Calculated properties

[DFT-r2SCAN] W2C (Pbcn): D_calc = 16.89 g/cm^3, cohesion energy = 7.86 eV per atom, total density of states (TDOS) at E_F = 0.454 per eV per atom; vs measured: W2C (hexagonal): cohesive energy 8.44 eV per atom (atomization energy from thermochemical data at 298 K); W2C (phase not stated): density 17.3 g/cm³
[r²SCAN+U] orthorhombic Mo2O7Si2 (Fdd2, No. 43): ΔH_f = -2.50 eV per atom
[DFT-r2SCAN] tetragonal MoO5Y2 (I4/m, No. 87): magnetization M = 0.00 μ_B/atom
[r²SCAN+rVV10] AsF5 (R32), (11-26) surface: surface energy γ = 0.10 J m-2
[r²SCAN+rVV10] orthorhombic P2RuZr (Immm, No. 71): V/N = 15.6 Å^3/atom
[DFT-r2SCAN] TaWFe6 (R-3m): V/N = 13.0 Å^3/atom
[DFT-r2SCAN] monoclinic Al2O5W (C2/m, No. 12): D_calc = 6.04 g/cm^3, signed distance to the hull of all other phases (positive above) = 73 meV per atom, cohesion energy = 6.46 eV per atom
[DFT-r2SCAN] monoclinic BeO5Zr2 (P2_1/c, No. 14): rigidity modulus = 70 GPa, Young's modulus of elasticity = 182 GPa
[r²SCAN+rVV10] monoclinic CrHfO7Ti (P2/c, No. 13): calculated energy band gap = 1.82 eV
[DFT-r2SCAN] cubic AlCo2Li (Fm-3m, No. 225), spin polarisation off: V/N = 10.9 Å^3/atom
[DFT-r2SCAN] orthorhombic BeCN2 (Pnma, No. 62): V/N = 9.5 Å^3/atom
[r²SCAN+rVV10] trigonal AsGaO6Ti (P321, No. 150): ΔH_f = -2.26 eV per atom
[PBEsol+DMFT at 600 K with a fixed double counting, paramagnetic] ZrCo5 (F-43m), double counting: fixed, bands: pbesol, kelvin: 600: DMFT gap in the paramagnetic phase = 0.0 eV, maximum persistent local moment μ_loc (one Cartesian component, paramagnetic DMFT) = 1.39 μ_B, largest single-axis instantaneous local moment from dynamical mean-field theory = 1.78 μ_B
[DFT-r2SCAN] monoclinic Ga9Rh3Sc2 (C2/c, No. 15): magnetization M = 0.00 μ_B/atom
[AFQMC on cohesion (against r²SCAN)] orthorhombic B (boron) (Pnnm, No. 58): ΔE_coh (AFQMC − DFT) = -0.21 eV per atom
[DFT-r2SCAN] orthorhombic PrH3 (praseodymium trihydride) (Imm2, No. 44), (321) surface: surface energy γ = 0.80 J m-2
[DFT-r2SCAN] monoclinic CoH6Li3 (C2/m, No. 12): B_0 = 50 GPa
[r²SCAN+U] rhombohedral CuNaNi3O8 (R-3m, No. 166): D_calc = 4.20 g/cm^3, signed distance to the hull of all other phases (positive above) = 52 meV per atom
[DFT-r2SCAN] VCo3Zn2 (P-3m1): V/N = 11.7 Å^3/atom
[DFT-r2SCAN] trigonal Al19Mn7 (10-10) (P-3m1, No. 164): surface energy γ = 1.34 J m-2
[DFT-r2SCAN] tetragonal HfO2 (hafnium dioxide) (P4_2/nmc, No. 137): D_calc = 10.50 g/cm^3, signed distance to the hull of all other phases (positive above) = 48 meV per atom, cohesion energy = 7.77 eV per atom; vs measured: HfO2 (monoclinic, P21/c): cohesive energy 7.81 eV per atom (atomization enthalpy at 298 K, thermochemical cycle); HfO2 (phase not stated): density 10.108 g/cm³ (X-ray diffraction)
[DFT-r2SCAN] monoclinic MgO5Ta2 (C2/m, No. 12): V/N = 13.1 Å^3/atom
[DFT-r2SCAN] hexagonal BiMn2Sb (P-6m2, No. 187): magnetization M = 1.93 μ_B/atom
[DFT-r2SCAN] CoPt2 (Immm): D_calc = 17.64 g/cm^3, signed distance to the hull of all other phases (positive above) = 51 meV per atom, cohesion energy = 5.46 eV per atom, total density of states (TDOS) at E_F = 0.66 per eV per atom